Computed values

interstitial oxygen in low-density amorphous InGaZnO₄ (5.24 g/cm³) (peroxo site (q = 0 geometry), O(1)–In 2.14/2.15 Å, O(2)–Zn 2.04 Å, O(2)–In 2.28 Å) was studied in HISS (remark: a learned potential made the glass; not checked against measurements, and a related check on crystals missed; a single hole may be bound too weakly; one site in one model; includes a lasting rearrangement of the glass), where its (1-/2-) CTL below the CBM equals 2.21 eV and its (1-/2-) CTL above the VBM equals 1.15 eV.